Calculated properties

DFT-r2SCAN run on Nb-Mn-Ru compound Nb5Mn4Ru (P4/mmm) (remark: without LO-TO splitting) finished: ω_max(Γ) = 286 cm-1
DFT-PBEsol run on hafnium gallium nitride Hf2GaN (R-3m) (remark: without LO-TO splitting) finished: ω_max(Γ) = 545 cm-1
PET-OMAD-S (machine-learned potential) run on hafnium nitride Hf3N (R-3c) (remark: without LO-TO splitting) finished: ω_max(Γ) = 559 cm-1
SevenNet-0 (machine-learned potential) run on Ni-Cu compound Ni5Cu6 (C2/m) (remark: without LO-TO splitting) finished: ω_max(Γ) = 238 cm-1
SevenNet-l3i5 (machine-learned potential) run on CoPd2Ni4 (R3m) (remark: without LO-TO splitting) finished: ω_max(Γ) = 320 cm-1
DFT-PBEsol run on Ga5NPAs3 (Cm) (remark: without LO-TO splitting) finished: ω_max(Γ) = 562 cm-1
DFT-r2SCAN run on Bi3GaO6 (P21/c) (remark: without LO-TO splitting) finished: ω_max(Γ) = 557 cm-1
DFT-PBEsol run on VMo4GeSi2 (I4/mcm) (remark: without LO-TO splitting) finished: ω_max(Γ) = 410 cm-1